HSE12 predicts that the Na2Li2CaBi2(11-20) surface (R-3m, No. 166) (film thickness 9.9 Å) has an ionization potential of 4.01 eV.
r2SCAN predicts that a Ti-for-Nb substitution (Ti_Nb) (site 1 of 4) in Nb2AsP (P1, No. 1) (1 in every 12 substituted) has a computed E_LUMO − E_HOMO of 0.000 eV.